First-principles data

Compound & Space group & Theory & Result \\
\hline
SrZnGa$_{2}$Al & I$\bar{4}$m2 & DFT-r2SCAN & stiffness matrix element C$_{11}$ 125 GPa; stiffness matrix element C$_{12}$ 22.1 GPa; stiffness matrix element C$_{13}$ 34.2 GPa; stiffness matrix element C$_{33}$ 130 GPa; stiffness matrix element C$_{44}$ 58.6 GPa; stiffness matrix element C$_{66}$ 40.5 GPa \\
Sc$_{4}$Ti$_{2}$In$_{3}$N$_{3}$ & C2/c & DFT-r2SCAN & D(E$_{F}$) 0.40 per eV per atom \\
TlBa2PaO6 & C2/m & DFT-r2SCAN & effective mass of holes in the b direction 0.63 m₀; effective mass of holes in the c direction 0.88 m₀; effective hole mass m$_{h}$ along the reciprocal axis a* 9.6 m₀ \\
MoPt$_{12}$Cu$_{3}$ & P4/mmm & DFT-r2SCAN & Drude plasma energy ħΩ_p 3.71 eV; r.m.s. Fermi speed 3.03 ×10⁵ m/s; resistivity–mean free path product (ρλ) 11.8 ×10⁻¹⁶ Ω m²; min. plasma freq. 2.94 eV; maximum plasma frequency 4.04 eV; best-axis ρλ 9.86 ×10⁻¹⁶ Ω m² \\
ZrTi3C2Sb2 & P3m1 & DFT-r2SCAN & stiffness matrix element C$_{11}$ 189 GPa; stiffness matrix element C$_{12}$ 144 GPa; stiffness matrix element C$_{13}$ 98.7 GPa; stiffness matrix element C$_{33}$ 238 GPa; stiffness matrix element C$_{44}$ 101 GPa; stiffness matrix element C$_{14}$ -3.9 GPa \\
Nb2Fe5SiB2 & P4/mbm & DFT-r2SCAN & imaginary dielectric function ε$_{2}$ (interband only) at 0.5 eV 12; imaginary dielectric function ε$_{2}$ (interband only) at 0.75 eV 13; imaginary dielectric function ε$_{2}$ (interband only) at 1 eV 24; imaginary dielectric function ε$_{2}$ (interband only) at 1.25 eV 23; imaginary dielectric function ε$_{2}$ (interband only) at 1.5 eV 26; imaginary dielectric function ε$_{2}$ (interband only) at 2 eV 27 \\
lanthanum cerium aluminum oxide LaCeAl₂O₆ & P4/mmm & r2SCAN+U & magnetic moment per atom 0.10 μ_B/atom \\
C$_{11}$H$_{10}$N$_{2}$O$_{5}$S & P$\bar{1}$ & r2SCAN+rVV10 & ΔE(VB1–VB2) 0.09 eV \\